DFT results

Q: What does HSE06+rVV10 on r2SCAN+rVV10 geometries give for lone zirconium atom on a free-standing one-layer 1T-TiS2 membrane with one missing S atom in the top face (remark: the same calculation in r2SCAN+rVV10 missed its lab check; the atom pulls one of the sheet's from its place)?
A: The energy at the penetration transition state, referenced to the free atom is -5.09 eV and the energy at the through-sheet saddle point with respect to an adatom on the defect-free sheet is 1.08 eV.

Task: estimate the HSE06+rVV10 on r2SCAN+rVV10 geometries result for single Nb atom on Se-deficient freestanding monolayer 1H-MoSe2, one Se atom removed from the top surface (remark: the same calculation in r2SCAN+rVV10 missed its lab check; the highest hop lies on one face, not in the crossing).
Answer: energy at the penetration transition state, referenced to the free atom -2.08 eV and energy at the through-sheet saddle point with respect to an adatom on the defect-free sheet 0.19 eV

Q: What does HSE06+rVV10 on r2SCAN+rVV10 geometries give for one Cr atom on free-standing pristine monolayer 1H-WSe2, at 6% biaxial tension (remark: the same calculation in r2SCAN+rVV10 missed its lab check; the top is a crossing of two electronic states)?
A: The energy at the penetration transition state, referenced to the free atom is -0.31 eV.

Task: estimate the HSE06-D3(BJ) on r2SCAN+rVV10 geometries result for 1H-MoS2 monolayer (free-standing) with two nearest-possible S vacancies on opposite faces, plus one H atom (remark: r2SCAN+rVV10 missed the one such barrier measured; partly strain, at r2SCAN+rVV10's lattice constant).
Answer: ETS for permeation (relative to the free atom) -2.59 eV, energy at the through-sheet transition state with respect to half a H2 molecule -0.33 eV and ΔETS (permeation, pristine-sheet adatom reference) -1.82 eV

Q: What does r2SCAN+rVV10 give for one Cs atom on free-standing monolayer InSe with one Se vacancy in the upper face (remark: this method missed its lab check; may not be converged)?
A: The energy at the penetration transition state, referenced to the free atom is 0.96 eV, the energy at the through-sheet saddle point with respect to bulk cesium is 1.74 eV and the energy at the through-sheet saddle point with respect to an adatom on the defect-free sheet is 2.84 eV.

Q: What does RPBE on r2SCAN+rVV10 geometries give for one Sc atom on free-standing pristine monolayer GaSe (remark: the same calculation in r2SCAN+rVV10 missed its lab check; may not be converged)?
A: The energy at the penetration transition state, referenced to the free atom is -0.98 eV.

Task: estimate the r2SCAN+rVV10 result for one O atom on free-standing graphene with a trivacancy (remark: not checked against measurements; roughly relaxed, and needn't be a minimum or a saddle).
Answer: ΔE vs free atom at the neck of the widest channel -4.83 eV

Task: estimate the rev-vdW-DF2 on r2SCAN+rVV10 geometries result for Hf adatom on free-standing O-doped 1H-MoSe2 monolayer (one upper-face Se replaced by O) (remark: the same calculation in r2SCAN+rVV10 missed its lab check; the highest hop lies on one face, not in the crossing).
Answer: energy at the penetration transition state, referenced to the free atom -2.45 eV and energy at the through-sheet saddle point with respect to an adatom on the defect-free sheet -0.34 eV

Task: estimate the rev-vdW-DF2 on r2SCAN+rVV10 geometries result for one Ta atom on free-standing pristine monolayer 1H-MoS2, at 6% biaxial tension (remark: the same calculation in r2SCAN+rVV10 missed its lab check; the top is a crossing of two electronic states).
Answer: energy at the penetration transition state, referenced to the free atom -4.83 eV

Task: estimate the rev-vdW-DF2 on r2SCAN+rVV10 geometries result for one Sn atom on a free-standing trigonal-prismatic (1H) MoS2 monolayer lacking one S atom in the upper face and the S atom directly beneath it (remark: the same calculation in r2SCAN+rVV10 missed its lab check).
Answer: energy at the penetration transition state, referenced to the free atom 0.70 eV

Task: estimate the rev-vdW-DF2 on r2SCAN+rVV10 geometries result for Y single atom on freestanding graphene with a one-hexagon pore whose 6 edge atoms are singly passivated by F (remark: the same calculation in r2SCAN+rVV10 missed its lab check).
Answer: energy at the penetration transition state, referenced to the free atom -2.02 eV and energy at the through-sheet saddle point with respect to an adatom on the defect-free sheet -0.32 eV

Q: What does HSE06-D3(BJ) on r2SCAN+rVV10 geometries give for one Cl atom on free-standing monolayer 1H-WS2 with one S vacancy in the upper face (remark: r2SCAN+rVV10 missed the one such barrier measured; bonds of the sheet break open; partly strain, at r2SCAN+rVV10's lattice constant)?
A: The ETS for permeation (relative to the free atom) is 5.01 eV, the energy at the through-sheet transition state with respect to half a Cl2 molecule is 6.33 eV and the ΔETS (permeation, pristine-sheet adatom reference) is 5.78 eV.

Task: estimate the rev-vdW-DF2 on r2SCAN+rVV10 geometries result for one Cl atom on suspended graphene containing a double vacancy with its 4 rim C atoms replaced by N (remark: r2SCAN+rVV10 missed the one such barrier measured; partly strain, at r2SCAN+rVV10's lattice constant).
Answer: ETS for permeation (relative to the free atom) 1.73 eV, energy at the through-sheet transition state with respect to half a Cl2 molecule 3.14 eV and ΔETS (permeation, pristine-sheet adatom reference) 2.79 eV